DFT results

HSE gives Ti5Rh3 in No. 123 (remark: doubtful: it includes the strain energy of another functional's geometry) a ΔE_f of -0.80 eV atom⁻¹.